Simulation summary

crystal  method  remark  result  observed
I-42d CdSnP2(110) on R3m MoS2(0001)  r2SCAN+rVV10 with HSE06 band edges  -  valence offset (film less substrate) 0.07 eV; conduction offset (film less substrate) -0.14 eV  -
tetragonal CaMoO₄(112)/tetragonal TeO₂(110) interface  r2SCAN+rVV10 with HSE06 band edges  -  valence offset (film less substrate) -1.48 eV; conduction offset (film less substrate) -0.79 eV  -
cubic ZrO₂(110)/trigonal AlPO₄(101̄0) interface  r2SCAN+rVV10 with HSE06 band edges  -  valence offset (film less substrate) 1.95 eV; conduction offset (film less substrate) -0.89 eV  -
Fd-3m ZnCr2O4(100) on Fm-3m GeTe(100)  r2SCAN+rVV10 with HSE06 band edges  -  valence offset (film less substrate) -2.26 eV; conduction offset (film less substrate) 1.72 eV  -
monoclinic Zn₂V₂O₇(111)/zircon-type HfSiO₄(110) interface  r2SCAN+rVV10 with HSE06 band edges  -  valence offset (film less substrate) 0.24 eV; conduction offset (film less substrate) -3.60 eV  -
cubic GaSb(100)/cubic AlSb(100) interface, fit 2  hybrid DFT (HSE06)  -  valence offset (film less substrate) 0.47 eV  the interface of GaSb with AlSb: valence band offset = 0.4 eV (GaSb's edge is the higher, 300 K)
P21/m PbTi3O7(100) on F-43m GaSb(110)  r2SCAN+rVV10 with HSE06 band edges  -  valence offset (film less substrate) -2.26 eV; conduction offset (film less substrate) 0.41 eV  -
tetragonal AgAlSe₂(103)/tetragonal CuGaTe₂(103) interface  r2SCAN+rVV10  not checked against measurements  valence offset (film less substrate) -1.21 eV; conduction offset (film less substrate) -0.05 eV  -
orthorhombic BiF₃(010)/tetragonal HgCdTe₂(001) [zincblende (100)] interface  r2SCAN+rVV10 with HSE06 band edges  -  valence offset (film less substrate) -4.39 eV  -
cubic Sc₂O₃(100)/orthorhombic InI(010) interface  r2SCAN+rVV10 with HSE06 band edges  -  valence offset (film less substrate) -3.17 eV; conduction offset (film less substrate) 1.09 eV  -
orthorhombic Sr₂In₂O₅(100)/monoclinic Al₂O₃(100) interface  r2SCAN+rVV10 with HSE06 band edges  -  valence offset (film less substrate) 1.27 eV; conduction offset (film less substrate) -3.07 eV  -
monoclinic LaNbO₄(110)/trigonal SiO₂(011̄1) interface  r2SCAN+rVV10 with HSE06 band edges  -  valence offset (film less substrate) 1.11 eV; conduction offset (film less substrate) -1.49 eV  -
I-42d CuInSe2(110) on I-42d CuGaSe2(110)  r2SCAN+rVV10 with dielectric-dependent hybrid r2SCAN band edges  -  valence offset (film less substrate) -0.01 eV  -
cubic AlP(110)/tetragonal ZnGeP₂(110) interface, fit 4  r2SCAN+rVV10 with dielectric-dependent hybrid r2SCAN band edges  this method missed its lab check  valence offset (film less substrate) -0.76 eV; conduction offset (film less substrate) -0.09 eV  -
F-43m CdSe(110) on I-42d AgAlTe2(110), fit 3  r2SCAN+rVV10 with HSE06 band edges  this method missed its lab check  valence offset (film less substrate) -0.69 eV; conduction offset (film less substrate) -1.26 eV  -
cubic LaAlO₃(110)/zircon-type HfSiO₄(101) interface  r2SCAN+rVV10 with HSE06 band edges  -  valence offset (film less substrate) 0.59 eV; conduction offset (film less substrate) -1.83 eV  -
tetragonal MgSiAs₂(001)/tetragonal Cu₂CdGeSe₄(001) interface  r2SCAN+rVV10 with HSE06 band edges  -  valence offset (film less substrate) 0.65 eV; conduction offset (film less substrate) 1.57 eV  -
wurtz-stannite Cu₂HgSiSe₄(010)/trigonal Se(101̄0) interface  r2SCAN+rVV10 with HSE06 band edges  -  valence offset (film less substrate) -0.02 eV; conduction offset (film less substrate) -0.55 eV  -
tetragonal InGaSb₂(100) [zincblende (110)]/hexagonal SrCuAs(101̄0) interface  r2SCAN+rVV10 with HSE06 band edges  -  valence offset (film less substrate) -0.03 eV; conduction offset (film less substrate) -0.44 eV  -
rhombohedral LaCuO₂(011̄2)/tetragonal AlGaAs₂(001) [zincblende (100)] interface  r2SCAN+rVV10 with HSE06 band edges  -  valence offset (film less substrate) -1.37 eV; conduction offset (film less substrate) 0.69 eV  -
L-Mg₂NF(100)/monoclinic MnPS₃(001) interface  r2SCAN+rVV10 with HSE06 band edges  -  valence offset (film less substrate) 1.58 eV; conduction offset (film less substrate) 2.27 eV  -
I-42d ZnGeAs2(100) on P-4m2 InGaAs2(001) [zincblende (100)], fit 3  r2SCAN+rVV10 with dielectric-dependent hybrid r2SCAN band edges  not checked against measurements  valence offset (film less substrate) 0.09 eV; conduction offset (film less substrate) 0.47 eV  -
monoclinic InNbO₄(110)/cubic InAs(110) interface  r2SCAN+rVV10 with HSE06 band edges  -  valence offset (film less substrate) -2.86 eV; conduction offset (film less substrate) 1.72 eV  -
cubic AlP(110)/cubic GaAs(110) interface  hybrid DFT (HSE06)  -  valence offset (film less substrate) -1.19 eV  -
tetragonal InGaSb₂(001) [zincblende (100)]/cubic CdSe(100) interface, fit 3  r2SCAN+rVV10 with HSE06 band edges  not checked against measurements  valence offset (film less substrate) 1.25 eV; conduction offset (film less substrate) -0.02 eV  -
P-3m1 AgScSe2(10-12) on P21/m HfS3(001)  r2SCAN+rVV10 with HSE06 band edges  -  valence offset (film less substrate) 1.76 eV; conduction offset (film less substrate) 1.17 eV  -
I-42d AgAlS2(103) on I-42d CuAlSe2(103), fit 2  r2SCAN+rVV10 with HSE06 band edges  not checked against measurements  valence offset (film less substrate) -1.03 eV; conduction offset (film less substrate) -0.15 eV  -
Pm-3m SrZrO3(100) on P-3m1 Ba3MgNb2O9(01-11)  r2SCAN+rVV10 with HSE06 band edges  -  valence offset (film less substrate) 0.27 eV; conduction offset (film less substrate) 0.86 eV  -
P213 RuGe(110) on Ia-3 In2O3(110)  r2SCAN+rVV10 with HSE06 band edges  -  valence offset (film less substrate) 2.79 eV; conduction offset (film less substrate) 0.74 eV  -
cubic BP(110)/tetragonal HfO₂(100) interface  r2SCAN+rVV10 with HSE06 band edges  -  valence offset (film less substrate) 3.81 eV; conduction offset (film less substrate) -0.54 eV  -
F-43m CdTe(100) on P3121 Te(10-10)  hybrid DFT (HSE06)  this method missed its lab check  valence offset (film less substrate) -0.09 eV; conduction offset (film less substrate) 0.79 eV  the interface of Te with CdTe: valence band offset = 0.26 eV (in size, photoemission)
rhombohedral Al₂O₃(0001)/cubic NaBr(110) interface  r2SCAN+rVV10 with HSE06 band edges  -  valence offset (film less substrate) -1.00 eV; conduction offset (film less substrate) 1.86 eV  -